Computed values

r²SCAN gives Ru2Ni3Ag3 in Pmm2 a near-Fermi-level density of states (DOS, window half-width ≈ 0.2 eV) of 0.772 states/eV per atom, a spin polarization near EF of -61.35 % and a max. atomic spin moment ms of 1.926 μ_B.

GGA-PBEsol gives monoclinic Ir₂Ge₃ in C2/c (on the lattice of Co2Ge3) a near-Fermi-level density of states (DOS, window half-width ≈ 0.2 eV) of 0.303 states/eV per atom.

HSE06 predicts that ZrNi2Si2 in I4/mmm (+6.75% shear strain between [100] and [001]) has a near-Fermi-level density of states (DOS, window half-width ≈ 0.2 eV) of 0.377 states/eV per atom.

OFR2 predicts that hexagonal Ru₂B₃ in P6₃/mmc (+3.38% shear strain between [11-20] and [0001]) has a near-Fermi-level density of states (DOS, window half-width ≈ 0.2 eV) of 0.204 states/eV per atom.

GGA-PBEsol predicts that rhombohedral Cu₆Sn in R3̄m (+0.75% biaxial strain in the (10-10) plane) has a near-Fermi-level density of states (DOS, window half-width ≈ 0.2 eV) of 0.297 states/eV per atom, a strain-induced change in total energy of 0.572 meV atom⁻¹ and a mean biaxial stress (tension positive) of 0.643 GPa.

r2SCAN+D3(BJ) gives trigonal WV₂Se₄Te₂ in P3m1 (spins ferromagnetic) a near-Fermi-level density of states (DOS, window half-width ≈ 0.2 eV) of 0.245 states/eV per atom, a spin polarization near EF of 25.63 % and a max. atomic spin moment ms of 1.149 μ_B.

PBEsol+SOC gives tetragonal Mo₃Mn₅ in P4/mmm (remark: doubtful) a near-Fermi-level density of states (DOS, window half-width ≈ 0.2 eV) of 1.339 states/eV per atom, a max. atomic spin moment ms of 1.864 μ_B and a maximum absolute m_orb over all atomic sites of 0.007 μ_B.

r2SCAN+rVV10 predicts that rhombohedral Ga₂SeTe₂ in R3m (on the lattice of Sb2SeTe2) (remark: doubtful: a control may not isolate what it is meant to, or may not be quite as described) has a near-Fermi-level density of states (DOS, window half-width ≈ 0.2 eV) of 0.313 states/eV per atom.

LDA predicts that tetragonal Ta₂PdSi₂ in P4/mbm has a near-Fermi-level density of states (DOS, window half-width ≈ 0.2 eV) of 0.508 states/eV per atom.

r²SCAN gives cubic Ba₂IrPtO₆ in Fm3̄m a near-Fermi-level density of states (DOS, window half-width ≈ 0.2 eV) of 1.107 states/eV per atom.

r²SCAN predicts that orthorhombic SnSi₄C in Imm2 (-3.6% biaxial strain in the (001) plane) has a near-Fermi-level density of states (DOS, window half-width ≈ 0.2 eV) of 0.205 states/eV per atom and a mean biaxial stress (tension positive) of -5.921 GPa.

AM05 predicts that Co2In in P63/mmc has a near-Fermi-level density of states (DOS, window half-width ≈ 0.2 eV) of 2.035 states/eV per atom, a spin polarization near EF of -73.97 % and a max. atomic spin moment ms of 1.606 μ_B.

LAK predicts that orthorhombic PtPdGe₂ in Pmn2₁ has a near-Fermi-level density of states (DOS, window half-width ≈ 0.2 eV) of 0.240 states/eV per atom.

GGA-PBEsol gives tetragonal Lu₄SiSe₃ in I4/mmm a near-Fermi-level density of states (DOS, window half-width ≈ 0.2 eV) of 0.308 states/eV per atom.

r2SCAN+D3(BJ) predicts that TiTaS2Se2 in C2/m has a near-Fermi-level density of states (DOS, window half-width ≈ 0.2 eV) of 0.411 states/eV per atom.

optB88-vdW predicts that orthorhombic KCaNb₂O₆ in Cmmm (+1.5% shear strain between [010] and [001]) has a near-Fermi-level density of states (DOS, window half-width ≈ 0.2 eV) of 0.181 states/eV per atom.

GFN1-xTB (tight binding) predicts that hexagonal Zr₂S in P6₃/mmc (at 2.5 GPa) has a near-Fermi-level density of states (DOS, window half-width ≈ 0.2 eV) of 3.614 states/eV per atom.

HSE06 gives rhombohedral Mg₄PdCu₂ in R3̄m a near-Fermi-level density of states (DOS, window half-width ≈ 0.2 eV) of 0.322 states/eV per atom, a Voigt–Reuss–Hill shear modulus of 29.43 GPa, a polycrystalline Young's modulus (Hill) of 75.83 GPa, an elastic tensor component C11 of 100.5 GPa, an elastic tensor component C12 of 51.68 GPa and an elastic tensor component C13 of 35.13 GPa.

OFR2 gives cubic TiIrCu₄ in F4̄3m a near-Fermi-level density of states (DOS, window half-width ≈ 0.2 eV) of 0.790 states/eV per atom.

GGA-PBEsol gives PdPt2BiTe in P21/m (remark: doubtful: the cells may differ in a second way, such as a distortion that only some of them made, so their differences needn't come from the stated change) a near-Fermi-level density of states (DOS, window half-width ≈ 0.2 eV) of 0.547 states/eV per atom.

r2SCAN+rVV10 gives Cu2In2SnSb in R3m (on the lattice of Au2In2SnSb) (remark: doubtful) a near-Fermi-level density of states (DOS, window half-width ≈ 0.2 eV) of 0.368 states/eV per atom.

SCAN+rVV10 gives tetragonal CaAgGa₃ in I4mm (on the lattice of BaAgGa3) a near-Fermi-level density of states (DOS, window half-width ≈ 0.2 eV) of 0.358 states/eV per atom.

revTPSS gives trigonal Nb₂Mo₂CN₃ in P3m1 (at 3 GPa) a near-Fermi-level density of states (DOS, window half-width ≈ 0.2 eV) of 0.371 states/eV per atom.

rev-vdW-DF2 gives rhombohedral Ga₄BN₄As in R3m (at 2 GPa) a near-Fermi-level density of states (DOS, window half-width ≈ 0.2 eV) of 0.136 states/eV per atom.